Calculated properties

Calculations on Ba(SH)2 (space group P-3m1) with HSE06 hybrid DFT yield a computed band gap of 4.2 eV.
With r2SCAN meta-GGA, we obtain for YFe6Ge6 (space group Immm) a net magnetization of 0.0 μB per atom.
Calculations on AcSbS (space group P4/nmm) with r2SCAN+rVV10 yield a Vzz at the Sb nucleus of -45.1 ×10²¹ V/m², a η of the EFG at Sb of 0.00, a Sb quadrupolar coupling constant CQ (absolute value) of 592 MHz, a highest nuclear quadrupole resonance frequency of antimony of 178 MHz, a Vzz at the S nucleus of -2.36 ×10²¹ V/m² and a η of the EFG at S of 0.00.
With r2SCAN meta-GGA, we obtain for SrLaPd5Ge2 (space group P4/mmm) a Vzz at the Sr nucleus of 0.66 ×10²¹ V/m², a η of the EFG at Sr of 0.00, a Sr quadrupolar coupling constant CQ (absolute value) of 4.90 MHz, a highest nuclear quadrupole resonance frequency of strontium of 0.816 MHz, a Vzz at the La nucleus of -6.51 ×10²¹ V/m² and a η of the EFG at La of 0.00.
With r2SCAN meta-GGA, we obtain for Ni2IrPt3 (space group Cmmm) a mean net atomic charge of Ni from Bader analysis of 0.43 e, a mean net atomic charge of Ir from Bader analysis of 0.05 e and a mean net atomic charge of Pt from Bader analysis of -0.30 e.
With r2SCAN meta-GGA, we obtain for double perovskite Ba2HoNbO6 (remark: 4f levels left out) a band gap pressure coefficient of 15.8 meV/GPa, a computed ∂Eg/∂(ln V) of -2.41 eV, a computed direct band gap deformation potential ∂Eg,dir/∂ln V of -2.41 eV and a bulk modulus of 153 GPa.
Calculations on La4Pd12Ge (space group Im-3m) with r2SCAN meta-GGA yield a stiffness matrix element C11 of 165 GPa, a stiffness matrix element C12 of 102 GPa and a stiffness matrix element C44 of 20.2 GPa.
Calculations on Pd6Sn2Se (space group P-62m) with r2SCAN meta-GGA yield a real part of the dielectric constant at a wavelength of 633 nm of -5.6 and a dielectric loss factor ε″ at 633 nm wavelength of 15.
Calculations on LaAuO (space group R-3m) with r2SCAN shifted to the HSE06 gap yield a static refractive index n(0) of 3.20, a high-frequency dielectric constant of 10.2, a real refractive index (589 nm) of 3.78, a Δn(λ → ∞) of 0.067, a birefringence Δn at 589 nm of 0.508 and an E_onset (direct absorption, α = 1/μm) of 1.74 eV.
With r2SCAN+rVV10 shifted to the HSE06 gap, we obtain for ZrSnSe4 (space group Imm2) a computed E_onset − Eg of 0.55 eV, an E_onset (direct absorption, α = 10/μm) of 2.00 eV, a direct contribution to the absorption coefficient at 589 nm of 12 per μm and an ideal solar cell efficiency η (thickness L = 0.5 μm, direct absorption) of 17.9 %.
Calculations on Na2HI (space group P4/nmm) with HSE06 hybrid DFT yield a computed band gap of 5.0 eV.
With r2SCAN+rVV10, we obtain for HgIBr3 (space group C2/m) a free-carrier plasma energy without interband screening of 1.54 eV, a lowest principal unscreened plasma frequency of 0.03 eV, a lowest bulk plasmon energy of 1.80 eV, an energy width of the transparent range above the plasmon of 0.01 eV, an αs (opaque sample) of 73 % and a T_vis of a 10 nm film of 88 %.